Computed values

According to HSE06, Cd2Sc2O5 (R3m) has a calculated electronic band gap of 3.12 eV.